Simulation summary

hydroxylated m-HfO2(-111) surface with terminal OH, bridging OH and H2O coverages of 2.3, 2.3 and 2.3 nm⁻², surface Hf atom (bonded to 6 O; 2.3 Å below the adsorbate-free surface's top heavy atom) beside intact adsorbed Hf(NEtMe)4, surface coverage 0.76 nm⁻² by r²SCAN ΔSCF on r²SCAN+rVV10 geometries (remark: its lab check passed, but had no case like this; its calibration, in a metal, may not carry over; at best metastable, as a reacted form is lower; a bond of the surface opens; less sure for a transition metal in a compound) => core-level Hf 4f7/2 binding energy (from the vacuum level of the adsorbate-free surface, calibrated to one measured line) 20.88 eV